As2NiZr3 (Pnma), interstitial carbon / r2SCAN meta-GGA / E_bind (single C interstitial): 0.32 eV / relaxation volume of one C interstitial: 10.0 Å3 / difference in total cell magnetic moment (with minus without one interstitial C atom): 0.00 μ_B
β-SiZr, interstitial carbon / DFT (PBEsol) / E_bind (single C interstitial): -1.86 eV / relaxation volume of one C interstitial: 7.2 Å3 / difference in total cell magnetic moment (with minus without one interstitial C atom): 0.00 μ_B
La2O4Zn (Pnma), interstitial carbon / r2SCAN meta-GGA (remark: with the framework broken) / E_bind (single C interstitial): -3.31 eV
C3TaTi5 (C2/m), interstitial carbon / r2SCAN meta-GGA / E_bind (single C interstitial): 0.95 eV / relaxation volume of one C interstitial: 2.1 Å3 / difference in total cell magnetic moment (with minus without one interstitial C atom): 0.00 μ_B
D03 TaW3, interstitial carbon / r2SCAN meta-GGA / E_bind (single C interstitial): -0.97 eV / relaxation volume of one C interstitial: 8.6 Å3 / difference in total cell magnetic moment (with minus without one interstitial C atom): 0.00 μ_B
CoFe6Si (P4/mmm), interstitial carbon / r2SCAN meta-GGA / E_bind (single C interstitial): -1.51 eV / relaxation volume of one C interstitial: 8.4 Å3 / difference in total cell magnetic moment (with minus without one interstitial C atom): -0.77 μ_B
Hf3Ir (I-42m), interstitial carbon / r2SCAN meta-GGA / E_bind (single C interstitial): 0.58 eV / relaxation volume of one C interstitial: 11.1 Å3 / difference in total cell magnetic moment (with minus without one interstitial C atom): -0.90 μ_B
Al5Co (I4/mcm), interstitial carbon / r2SCAN meta-GGA / E_bind (single C interstitial): -0.78 eV / relaxation volume of one C interstitial: 3.5 Å3 / difference in total cell magnetic moment (with minus without one interstitial C atom): 0.00 μ_B
L12 AlCu3, interstitial carbon / r2SCAN meta-GGA / E_bind (single C interstitial): -2.47 eV / relaxation volume of one C interstitial: 9.5 Å3 / difference in total cell magnetic moment (with minus without one interstitial C atom): 0.00 μ_B
CdSTe4Zn4 (Imm2), interstitial carbon / r2SCAN+rVV10 / E_bind (single C interstitial): -4.67 eV / relaxation volume of one C interstitial: 18.1 Å3 / difference in total cell magnetic moment (with minus without one interstitial C atom): 2 μ_B
NTi6 (P-31m), interstitial carbon / r2SCAN meta-GGA / E_bind (single C interstitial): 1.85 eV / relaxation volume of one C interstitial: 5.7 Å3 / difference in total cell magnetic moment (with minus without one interstitial C atom): 0.00 μ_B
Mo4N3 (Imm2), interstitial C / r2SCAN meta-GGA / E_bind (single C interstitial): -1.12 eV / relaxation volume of one C interstitial: 6.4 Å3 / difference in total cell magnetic moment (with minus without one interstitial C atom): 0.00 μ_B